Crystal & Symmetry & Theory & Calculated smallest direct gap [eV] \\
\hline
BaSrBi$_{4}$O$_{12}$ & C2/m & DFT-PBEsol & 1.490 \\